Calculated properties

| Crystal | Space group | Functional | Result |
|---|---|---|---|
| Sr7Ag7CuHg(AsO4)8 | P1 | r2SCANh | calculated band gap with SOC 1.77 eV; density 5.48 g/cm³; signed distance to the hull of all other phases (positive above) 51 meV per atom |
| Na9TlCl10 | Cmmm | HSE06 | calculated band gap with SOC 2.78 eV |
| Ga23Ge2As12P11 | P3m1 | HSE06 | calculated band gap with SOC 0.38 eV; density 4.74 g/cm³; signed distance to the hull of all other phases (positive above) 39 meV per atom |
| Mg23RuW8O48 | P1 | r2SCANh | calculated band gap with SOC 1.71 eV; density 5.94 g/cm³; signed distance to the hull of all other phases (positive above) 75 meV per atom |
| La3ThW6O24 | P1 | HSE06 | calculated band gap with SOC 2.17 eV; density 6.90 g/cm³; signed distance to the hull of all other phases (positive above) 31 meV per atom |
| Ba16CuAl6NbSb8S40 | Cm | HSEsol | calculated band gap with SOC 1.50 eV; density 4.19 g/cm³; signed distance to the hull of all other phases (positive above) 22 meV per atom |
| K8Sr8Sn8HCl39 | P1 | HSE06 | calculated band gap with SOC 3.54 eV |
| Ca24IrSb7(BO3)8 | P-3m1 | r2SCANh | calculated band gap with SOC 1.63 eV; density 3.59 g/cm³; signed distance to the hull of all other phases (positive above) 40 meV per atom |